DFT results

Q: What does PBEsol give for Hg$_{4}$SSe$_{2}$Te (space group #115)?
A: The density is 7.900 g/cm³, the average nearest-neighbour interatomic distance is 2.649 Å, the unit-cell edge length a is 4.381 Å, the cell length c is 12.27 Å and the average of the 4 shortest interatomic distances from the Hg site is 2.676 Å.

Q: What does rev-vdW-DF2 give for MoNbS$_{4}$ (space group #187)?
A: The density is 4.741 g/cm³, the average nearest-neighbour interatomic distance is 2.442 Å, the unit-cell edge length a is 3.245 Å, the cell length c is 12.18 Å and the average of the 6 shortest interatomic distances from the Nb site is 2.459 Å.

Task: estimate the PBEsol result for Cu2MgCl4 (space group Aem2).
Answer: density 3.218 g/cm³, average nearest-neighbour interatomic distance 2.280 Å, unit-cell edge length a 7.411 Å, unit-cell parameter b 7.695 Å and cell length c 10.61 Å

Task: estimate the PBEsol result for KN$_{5}$O$_{2}$P (space group #14).
Answer: density 1.984 g/cm³, average nearest-neighbour interatomic distance 1.483 Å, unit-cell edge length a 5.110 Å, unit-cell parameter b 13.95 Å, cell length c 8.314 Å and conventional-cell β 103.5 °

Task: estimate the PBEsol result for indium antimonide (InSb) (space group #166).
Answer: density 7.136 g/cm³, average nearest-neighbour interatomic distance 3.019 Å, unit-cell edge length a 4.264 Å, cell length c 10.49 Å and average of the 3 shortest interatomic distances from the In site 3.019 Å
Experimentally, InSb (zincblende, F-43m) has a density of 5780 kg/m³ (298 K).

Task: estimate the r2SCAN result for B$_{2}$PbSnTi$_{4}$ (space group #10).
Answer: density 6.824 g/cm³, average nearest-neighbour interatomic distance 2.417 Å, unit-cell edge length a 5.674 Å, unit-cell parameter b 3.271 Å, cell length c 7.317 Å and conventional-cell β 105.0 °

Task: estimate the r2SCAN result for Hg$_{3}$Mn$_{2}$Se$_{2}$Te$_{3}$ (space group #12).
Answer: density 7.983 g/cm³, average nearest-neighbour interatomic distance 2.638 Å, unit-cell edge length a 17.35 Å, unit-cell parameter b 3.643 Å, cell length c 9.148 Å and conventional-cell β 115.7 °

Task: estimate the r2SCAN result for Mo$_{3}$Ta$_{4}$ (space group #191).
Answer: density 13.77 g/cm³, average nearest-neighbour interatomic distance 2.691 Å, unit-cell edge length a 5.143 Å, cell length c 5.328 Å and average of the 4 shortest interatomic distances from the Mo site 2.571 Å

Q: What does PBEsol give for erbium phosphide (ErP) (space group #225) (ε$_{biax}$ = +2.4% in the (110) plane) (remark: not the ground state)?
A: The density is 7.452 g/cm³, the average nearest-neighbour interatomic distance is 2.788 Å, the minimum first-shell coordination distance d$_{min}$ of Er is 2.788 Å, the first-shell Er bond distance (max.) is 2.844 Å and the strain component in the direction normal to (110) is -1.708 %.
Measurements on unstrained ErP (Fm-3m) find a density of 7.472 g/cm³ (X-ray).

Q: What does r2SCAN give for AlBiHRb (space group #160)?
A: The density is 4.603 g/cm³, the average nearest-neighbour interatomic distance is 2.242 Å, the unit-cell edge length a is 4.493 Å, the cell length c is 19.96 Å and the average distance from the Al site to the atoms in its nearest-neighbour shell is 1.658 Å.

Task: estimate the r2SCAN result for Ga$_{5}$Lu$_{4}$Sc (space group #123).
Answer: density 8.884 g/cm³, average nearest-neighbour interatomic distance 2.970 Å, unit-cell edge length a 3.442 Å, cell length c 17.25 Å and average of the 12 shortest interatomic distances from the Ga site 3.127 Å

Task: estimate the r2SCAN result for Zr4TiN5 (space group C2/m).
Answer: density 5.870 g/cm³, average nearest-neighbour interatomic distance 2.114 Å, unit-cell edge length a 9.798 Å, unit-cell parameter b 4.485 Å, cell length c 6.517 Å and conventional-cell β 107.5 °

Q: What does PBEsol give for CoGaNiTa (space group #131)?
A: The density is 11.97 g/cm³ and the average nearest-neighbour interatomic distance is 2.551 Å.

Q: What does r2SCAN give for Mn$_{3}$Pd$_{12}$V (space group #123)?
A: The density is 10.48 g/cm³, the average nearest-neighbour interatomic distance is 2.734 Å, the unit-cell edge length a is 3.894 Å, the cell length c is 15.60 Å and the average of the 12 shortest interatomic distances from the V site is 2.723 Å.

Q: What does r2SCAN give for FeMg$_{2}$O$_{6}$Ru (space group #146) (R3 chemical order, 54% hetero-pairs)?
A: The density is 4.829 g/cm³, the average nearest-neighbour interatomic distance is 1.947 Å, the unit-cell edge length a is 5.097 Å and the cell length c is 27.65 Å.

Q: What does r2SCAN give for As$_{4}$MgSn$_{2}$Zn (space group #40)?
A: The density is 4.904 g/cm³, the average nearest-neighbour interatomic distance is 2.509 Å, the unit-cell edge length a is 8.422 Å, the unit-cell parameter b is 8.420 Å and the cell length c is 11.97 Å.

Q: What does r2SCAN give for Na$_{2}$S$_{2}$Sr (space group #164)?
A: The density is 2.667 g/cm³, the average nearest-neighbour interatomic distance is 2.814 Å, the unit-cell edge length a is 4.431 Å, the cell length c is 7.240 Å and the average of the 4 shortest interatomic distances from the Na site is 2.775 Å.

Q: What does r2SCAN give for Ag$_{2}$Al$_{6}$CoNi (space group #38)?
A: The density is 5.785 g/cm³, the average nearest-neighbour interatomic distance is 2.554 Å, the unit-cell edge length a is 4.488 Å, the unit-cell parameter b is 4.480 Å, the cell length c is 14.14 Å and the average of the 14 shortest interatomic distances from the Co site is 2.811 Å.

Task: estimate the r2SCAN+rVV10 result for B$_{2}$InN$_{3}$ (space group #187).
Answer: density 4.313 g/cm³, average nearest-neighbour interatomic distance 1.764 Å, unit-cell edge length a 2.600 Å, cell length c 23.47 Å and average of the 3 shortest interatomic distances from the In site 2.290 Å

Task: estimate the r2SCAN result for Ge$_{2}$SiTi$_{3}$V$_{2}$Zr (space group #38).
Answer: density 5.908 g/cm³, average nearest-neighbour interatomic distance 2.563 Å, unit-cell edge length a 3.563 Å, unit-cell parameter b 11.85 Å, cell length c 6.792 Å and average of the 11 shortest interatomic distances from the V site 2.853 Å

Q: What does PBEsol give for Ag$_{14}$CoRh (space group #65)?
A: The density is 10.78 g/cm³, the average nearest-neighbour interatomic distance is 2.796 Å, the unit-cell edge length a is 5.724 Å, the unit-cell parameter b is 15.73 Å, the cell length c is 5.722 Å and the average of the 12 shortest interatomic distances from the Rh site is 2.815 Å.

Task: estimate the rVV10 result for C$_{4}$Se$_{6}$ (space group #14).
Answer: density 3.891 g/cm³, average nearest-neighbour interatomic distance 1.765 Å, unit-cell edge length a 6.509 Å, unit-cell parameter b 6.553 Å, cell length c 10.77 Å and conventional-cell β 104.0 °

Q: What does HSE06 give for NaBaTiBiO6 (space group F-43m) (-0.5% biaxial strain in the (001) plane)?
A: The density is 6.549 g/cm³, the average nearest-neighbour interatomic distance is 2.140 Å, the minimum first-shell coordination distance d$_{min}$ of Ba is 2.837 Å, the first-shell Ba bond distance (max.) is 2.848 Å and the strain component in the direction normal to (001) is 0.292 %.

Q: What does r2SCAN give for Ti3NbCu3 (space group R3m)?
A: The density is 6.655 g/cm³, the average nearest-neighbour interatomic distance is 2.644 Å, the unit-cell edge length a is 2.830 Å, the cell length c is 46.10 Å and the average of the 12 shortest interatomic distances from the Nb site is 2.916 Å.